Calculated properties

RPBE-D3//r2SCAN+rVV10 gives SiHCl3 on hydroxylated monoclinic ZrO2(-111) with 4.5 bridging OH per nm² (intact molecule, surface coverage 0.75 nm^-2) (remark: not checked against measurements; at best metastable, as a reacted form is lower in r2SCAN+rVV10; a bond of the surface opens) an adsorption energy E_ads (negative = exothermic) of -1.57 eV.
r2SCAN-D4//ωB97X-D3(BJ) predicts that the gas-phase ion-pair formation e⁻ + Mo(cod)(CO)2 → Mo(CO)2⁻ + cod⁺ + e⁻ (cod: 1,5-cyclooctadiene) (remark: not checked against measurements) has a reaction threshold energy from thermochemistry at 0 K of 9.82 eV.
PBE0-D3(BJ) gives gaseous Co(tfac)2 (tfac: trifluoroacetylacetonato) a dipole moment of 4.14 D, an E(HOMO) of -7.36 eV, a calculated HOMO-LUMO separation of 5.18 eV, an E_ZPVE of 474.2 kJ mol⁻¹, a S°(298 K) of 656 J/(mol K) and a strongest infrared absorption peak, harmonic wavenumber of 1663 cm^-1.
DFT-r2SCAN gives interstitial Ru in diamond cubic Si (Fd-3m) (in its lowest form at each charge) a triply degenerate eigenvalue of the elastic dipole tensor (q = 0, > 0 for dilatation of the crystal) of 1.3 eV.
DFT-r2SCAN gives an O atom (bonded to 3 Ga; 1.86 Å from the defect) at an O vacancy holding two H (charge +2; as one H on metal and a hydroxyl; the missing O was bonded to 3 Ga; nearest metals Ga at 2.0 Å, Ga at 2.2 Å, Ga at 2.6 Å, Ga at 3.2 Å and Ga at 3.4 Å) in amorphous In-Ga oxide (In:Ga = 1:5) (remark: such values missed their lab check; a learned potential made the glass) an electric quadrupole coupling constant C_Q of the O-17 nucleus of 3.76 MHz and an EFG asymmetry parameter η of 0.57.
DFT-r2SCAN gives Va_Zn in InGaZnO4 (P2/m) (cations ordered, energetically most favourable configuration at each charge) (remark: not checked against measurements) a defect relaxation volume in charge state -2 at EF = E_VBM of -2.4 Å^3, a relaxation volume in charge state -2 with the Fermi level at the conduction band minimum of -8.8 Å^3, a ∂E^f/∂ε_biax, (001) plane, tensile ε > 0, q = -2, EF = VBM of -134 meV/% and a strain sensitivity of the charged-state formation energy at the VBM, q = -2, uniaxial tensile stress along [100], signed per unit tensile strain of -33 meV/%.
RPBE//rev-vdW-DF2 predicts that the surface reaction COH(ads) → OH(ads) + C(ads) on Si-terminated PtSi(011) (lattice constants b < a < c) (remark: not checked against measurements; the surface itself rearranges) has a surface reaction energy ΔE, each adsorbate in its own cell of -0.67 eV.
r2SCAN+rVV10 gives the ligand transfer F* + Si(CH3)4 → CH3* + SiF(CH3)3, which hands CH3 to a top Ga atom (originally bonded to 5 F) on GaF3(01-12) at its fivefold site (2.01 nm² cell) a ZPE correction to Ea (from the adsorbed state) of -0.02 eV, a zero-point contribution to the energy of the transition state above the separated reactants of 0.00 eV, a zero-point correction to the adsorption energy before reaction of 0.02 eV and a zero-point vibrational energy correction to the overall reaction energy, separated reactants to separated products of 0.00 eV.
PBE0-D3(BJ)//ωB97X-D3(BJ) gives the reaction CFBr2I(g) → CBr2I(g) + F(g) (remark: not checked against measurements) a dissociation energy at 0 K of 4.21 eV.
r2SCAN + Boltzmann transport with a constant mean free path predicts that Heusler Ni2ZrGa (Fm-3m) (r2SCAN structure) (remark: not checked against measurements; the lattice has imaginary phonons at 295 K in one or more functionals) has a transverse orbital magnetoresistance Δρ/ρ at Bλ = 100 T nm (averaged over three axes) of 1.4 %, a transverse orbital magnetoresistance Δρ/ρ at Bλ = 1000 T nm (averaged over three axes) of 41 %, an orbital Δρ∥/ρ0 averaged over three axes at Bℓ = 100 T·nm of 1.1 % and an orbital Δρ∥/ρ0 averaged over three axes at Bℓ = 1000 T·nm of 17 %.
RPBE//rev-vdW-DF2 predicts that CH3C(CH2)NC(CH3)NC(CH2)CH2(ads) → CH3C(CH)NC(CH3)NC(CH2)CH2(ads) + H(ads) on the Cu(111) surface has an Ea from the adsorbed reactant of 1.17 eV.
DFT-r2SCAN gives a V_O + NH complex near the a-Al2O3/a-InGaZnO4 interface (d_int = 1.5 Å (in a-InGaZnO4, from interface #1)) (remark: one site in one model; the glass itself may hold the carrier; the passivant doesn't stay bonded at the defect; includes a wider rearrangement of the stack; the same calculation in HSE06 missed its lab check) a thermodynamic transition level ε(+4/+2) relative to the valence band maximum of amorphous InGaZnO4 of 0.35 eV.
binary-encounter-Bethe (BEB) theory on Hartree-Fock orbitals with an ωB97M-V threshold predicts that gaseous IrCl3Br (name: bromotrichloroiridium) (remark: not checked against measurements; Hartree-Fock's electronic state may differ from DFT's; a ground state's spin is unsure) has a total electron ionization (EI) cross-section maximum of 16.5 Å² and an E(σ_max) for electron-impact ionization of 73 eV.
r2SCAN-D4//ωB97X-D3(BJ) gives the gas-phase dissociation SiFBr2 → SiFBr + Br (remark: not checked against measurements) a dissociation energy at 0 K of 2.42 eV.
harmonic transition-state theory on RPBE//rev-vdW-DF2 gives the dissociation AlH2(Me-amd)* → AlH2* + Me-amd* on the Al/Rh-terminated RhAl(110) surface (Me-amd: N,N'-dimethylacetamidinate) (remark: only an estimate, as no saddle converged; further bonds break past the saddle) a lg(k_fwd/s⁻¹) at 200 °C of -10.0, a lg(k_fwd/s⁻¹) at 300 °C of -6.2, a lg(k_fwd/s⁻¹) at 400 °C of -3.6, a log10 kb (s⁻¹ per site, unit coverages) at 300 °C of 8.6 and a log10 of the reactive sticking probability at 300 °C of -1.9.
DFT-HSE06 gives C on O's site in HfO2 (Pca21) (in its lowest form at each charge) (remark: the supercell may bias an open shell's anisotropy; it may have changed its form; not checked against measurements) a (+1/-1) charge transition level above the VBM at -2% biaxial strain in the (001) plane of 2.863 eV.
ωB97X-D3(BJ) gives the transition state of the gas-phase abstraction ZnCl2 + SiH3 → ZnCl + SiH3Cl (doublet path) a bond-breaking Zn···Cl distance of 2.39 Å, a Mayer bond order of the breaking Zn–Cl bond of 0.49, a bond-forming Si···Cl distance of 2.32 Å and a MBO(Si···Cl) for the bond being formed of 0.67.
r2SCAN+rVV10//rev-vdW-DF2 gives adsorbed CHCC on the Si-terminated (111) surface of CoSi2 at a preadsorbed Si coverage of 16.1 atoms nm⁻² (surface cell area 1.12 nm²) (remark: the same calculation in rev-vdW-DF2 missed its lab check on clean surfaces) a formation energy with CH4(g) and H2(g) as reference states of 6.24 eV and a coverage-induced change in adsorption energy from the clean surface (positive if weaker) of 0.81 eV.
DD-RSH-CAM predicts that Rh_La in hexagonal La2O3 has a r_min(Rh–O), charge state q = +1 of 1.86 Å, a Rh dopant offset from the lattice site at q = +1 of 0.98 Å, a r_min(Rh–O), charge state q = 0 of 1.86 Å, a Rh dopant offset from the lattice site at q = 0 of 1.05 Å, a r_min(Rh–O), charge state q = -1 of 1.96 Å and a Rh dopant offset from the lattice site at q = -1 of 1.09 Å.
LAK on r2SCAN geometries predicts that an O atom (bonded to 1 In and 2 Ga; 3.63 Å from the defect) at interstitial H (charge -1; as a hydroxyl; nearest metals Ga at 2.3 Å, Zn at 2.5 Å, Ga at 2.8 Å, Zn at 2.8 Å and Ga at 2.9 Å) in a-InGaZnO (In:Ga:Zn = 1:3:2) (remark: such values missed their lab check; a learned potential made the glass; metals trap two of the electrons, and in HSE06 such forms are almost never as stable as charge +1; the sign means little, as η is near 1) has an electric quadrupole coupling constant C_Q of the O-17 nucleus of -2.92 MHz.
rev-vdW-DF2 gives CH3CH(CH3)NCCHNC(C)CH3 adsorbed on CoAl(110) exposing both Al and Co atoms a net charge of the adsorbed species by Bader analysis of -2.40 e, a change in work function due to adsorption of one adsorbate per 1.6 nm² of -0.81 eV and a highest adsorbate normal-mode frequency (harmonic approximation) of 3048 cm^-1.
DFT-r2SCAN predicts that slip by 1/6[11-2] on (111) in ZnS (F-43m) (in the glide set, with 2×10²⁰ free electrons per cm³) has a Burgers vector magnitude of the slip of 2.201 Å.
transition-state theory on optB88-vdW//r2SCAN+rVV10 predicts that MoO2Cl2 adsorbed on a full inhibitor layer of butanal (bound by butanal → C4H7O* + ½ H2; 5.9 per nm²) on Mo (110), bare (A = 1.54 nm², P = 10 Pa) (remark: not checked against measurements; it binds more strongly between the inhibitors; the adsorbed precursor is ionized, so this holds only at about one per cell; with estimated vibrations) has a common logarithm of the fraction of sites occupied by the intact molecule at equilibrium at 400 °C, disregarding reactions of -7.6.
optB88-vdW//r2SCAN+rVV10 gives the reaction HfCl4 → HfCl3* + Cl* on (0001) facet of wurtzite-type ZnO bearing 5.6 bridging hydroxyl (OH) groups per square nanometer (1.08 nm² supercell) (remark: r2SCAN+rVV10 missed its lab check on barriers; the polar slab has an unscreened field) a ΔETS (vs. separated reactants) of -3.07 eV.